[ωB97M-V/SMD//B3LYP-D4] the aqueous cleavage of the Si-C bond of Si(OSiH3)3-CH3 (a cluster model of a low-k organosilicate) by water, 3 further explicit waters, in pure water, associative path (remark: this method missed its lab check; a structure keeps a stray imaginary mode): electronic energy of the intermediate relative to the separated reactants (adduct) = 46.0 kJ/mol